Calculated properties

Li3ScBi2 (space group P-3m1, No. 164), on the lattice of Li3YBi2; HSE06; near-Fermi-level density of states (DOS, window half-width ≈ 0.2 eV): 0.072 states/eV per atom
AgRa2ReO6 (space group Fm-3m, No. 225); PBEsol; ν (Hill average): 0.376; polycrystalline P-wave velocity: 3.910 km s⁻¹; vt (polycrystal): 1.743 km s⁻¹; θD from elastic constants: 236.1 K